First-principles data

With r²SCAN+rVV10, we obtain for monoclinic (P21/c) ZrO2 with Sr on 6.25% of the cation sites and W on 6.25% of the cation sites (stress-free, one quasi-random Zr28Sr2W2O64 cell) (remark: not checked against measurements) a polycrystalline bulk modulus in the Hill approximation of 143 GPa and a Hill-averaged shear modulus of 83 GPa.
With LAK on r²SCAN geometries, we obtain for an O atom (bonded to 1 In, 2 Ga and 1 Zn; 2.65 Å from the defect) at an O vacancy (charge 0; the missing O was bonded to 2 In and 2 Ga; nearest metals Ga at 1.8 Å, In at 1.9 Å, Ga at 2.4 Å, In at 2.6 Å and Ga at 3.4 Å) in low-density a-InGaZnO$_4$ model with ρ = 5.53 g·cm⁻³ (remark: such values missed their lab check; a learned potential made the glass) a ¹⁷O quadrupolar coupling constant C_Q of 2.81 MHz.
Calculations on an O atom (neighbours Zn at 1.99 Å (which has 3 O), Zn at 2.06 Å (4 O), In at 2.12 Å (5 O), In at 2.19 Å (6 O); 2.0 Å from the defect) at an O vacancy (charge 0; the missing O was bonded to 3 In and 1 Zn; nearest metals In at 1.8 Å, In at 2.0 Å, Zn at 2.5 Å, In at 2.7 Å and In at 3.5 Å) in a-InZnO (In:Zn = 1:3) with r²SCAN with a full core hole (remark: such values missed their lab check; a learned potential made the glass; it may ionize in a larger cell) yield a defect-induced shift of the same atom's O K-edge onset of -0.31 eV and an O K-edge absorption centroid shift relative to the same atom without the defect of -0.55 eV.
With BEEF-vdW on rescaled rev-vdW-DF2 geometries, we obtain for Cl adsorbed on Sc-terminated ScSi(010) (axes c < a < b, 1.7×10¹⁴ Cl atoms/cm², most stable site) (remark: the same calculation in rev-vdW-DF2 missed its lab check on pure metals) a Cl adsorption energy relative to gas-phase HCl − ½ H$_2$, negative when exothermic of -2.41 eV.
Calculations on the H$_\text{i}$-C$_\text{i}$ associate in 4H-SiC (M$_{tot}$ = 1 μ_B at q = 0, M$_{tot}$ = 0 μ_B at q = -1, metastable state at q = -1) with r²SCAN + one-dimensional multiphonon theory with HSE06 coupling (remark: such values missed their lab check badly, and real capture can be far faster) yield an electron trapping cross-section at 300 K, direct multiphonon mechanism, trap charge 0 before capture of 6.5e-16 cm².
Calculations on an O atom (bonded to 3 In and 2 Zn; 2.71 Å from the defect) at an O vacancy (charge 0; the missing O was bonded to 1 In and 3 Zn; nearest metals In at 1.4 Å, Zn at 1.9 Å, Zn at 2.0 Å, Zn at 2.2 Å and Zn at 3.2 Å) in a-InGaZnO (In:Ga:Zn = 2:1:3) with LAK on r²SCAN geometries (remark: such values missed their lab check; a learned potential made the glass) yield a ¹⁷O quadrupolar coupling constant C_Q of -2.10 MHz.
Calculations on Ru$_\text{Zn}$ in MgZnO$_2$ [#26] (ordered phase of the alloy) with r²SCAN with HSE06 band edges yield a highest stable charge state of 3 e and a lowest charge state that is stable of 0.00 e.
Calculations on chlorine interstitial migration in Ni$_3$Si [#221] (p(HCl) = p(H$_2$) = 1 bar, assuming a dilute solution and no compound formation) with r²SCAN + harmonic transition-state theory (remark: not checked against measurements; the small cell strains the interstitial, raising its energy; the small cell strains the saddle, raising its energy; reaching this path from the most stable site may cost more) yield a common logarithm of the permeability coefficient in atoms per metre per second at 100 °C of -86.6, a common logarithm of the permeability coefficient in atoms per metre per second at 400 °C of -40.3 and a common logarithm of the permeability coefficient in atoms per metre per second at 800 °C of -18.8.
Calculations on the V$_\text{O}$-Sc$_\text{Hf}$ associate in m-HfO$_2$ (at the O site with 4 Hf neighbors (average distance 2.20 Å), spin moment 1 μB in the 0 charge state and 0 μB in the -1 charge state, with the 0 charge state in a metastable structure) with DD-r²SCAN (remark: the host also self-traps holes; such values missed their lab check) yield a vertical transition energy for radiative hole capture, initial charge state -1 of 3.50 eV and a vertical photoionization energy for hole emission from charge state 0 of 5.51 eV.
With DD-r²SCAN, we obtain for Se on Si's site next to Sn on Si's site in diamond cubic Si [Fd-3m] (net spin 0 μB at charge +2 and 1 μB at charge +1) (remark: other motions may carry the capture; such barriers missed their lab check, and real ones can be far lower) a Marcus barrier for conduction-band electron capture by the +2 charge state of 2.17 eV.
Calculations on the reaction Si-C + CH3OH → Si-OCH3 + H-C of one molecule with one Si-C bond in H-free a-SiO_xC_y with 9 at.% C (cell composition Si$_{42}$C$_{10}$O$_{64}$) (for a representative 1.95 Å bond between the Si under attack (bound to 2 O, 2 C) and the leaving-group C (bound to 4 Si, at 96°, 103° and 127° to the bond)) with rev-vdW-DF2 on r²SCAN+rVV10 geometries (remark: not checked against measurements; the glass is a bond-switching model) yield an E(pre-reaction complex) − E(empty glass) − E(free molecule) of -0.59 eV.
With r²SCAN+rVV10, we obtain for a gain peak (mostly the rock of CH3 bonded to N; the higher in wavenumber of 2 such) in the infrared difference spectrum (after less before, reacting groups only, field normal to the surface, 20 cm-1 line width) of the step SiMe3(NMe2) → SiMe3* + NMe2* on clean hexagonal La$_2$O$_3$(0001) (cell covering 1.2 square nanometres) (remark: not checked against measurements; the product may have lower forms) a height-matched single-line IR intensity gained per simulation cell of 7.7 km/mol.